Computed values

tetragonal FH$_{3}$K$_{4}$(100) surface in I4/mmm, #139, thickness t = 11.0 Å; DFT (r2SCAN); surface energy: 0.2 J/m2
rhombohedral Fe$_{5}$Pt(11$\bar{2}$0) surface in R$\bar{3}$m, #166, thickness t = 7.7 Å; DFT (PBEsol) (remark: not the ground state); surface energy: 0.7 J/m2
rhombohedral BiTeY$_{2}$(11$\bar{2}$0) surface in R$\bar{3}$m, #166, thickness t = 4.4 Å; DFT (PBEsol); surface energy: 0.8 J/m2
CaYZn4 in Immm, (100) surface, 4.4 Å film; DFT (PBEsol); surface energy: 1.1 J/m2
orthorhombic BaIn$_{5}$Rh$_{2}$(010) surface in Immm, #71, thickness t = 7.8 Å; hybrid DFT (HSE06) (remark: doubtful: it includes the strain energy of another functional's geometry); surface energy: 0.9 J/m2
cubic MoNbW$_{2}$(110) surface in F$\bar{4}$3m, #216, thickness t = 4.5 Å; DFT (r2SCAN); surface energy: 3.0 J/m2
orthorhombic AuInLa$_{3}$Mg$_{2}$Pt$_{2}$(010) surface in Amm2, #38, thickness t = 13.2 Å; hybrid DFT (HSE06) (remark: doubtful: it includes the strain energy of another functional's geometry); surface energy: 1.1 J/m2
hexagonal LaRu(11$\bar{2}$0) surface in P6$_{3}$/mmc, #194, thickness t = 9.7 Å; DFT (PBEsol); surface energy: 1.1 J/m2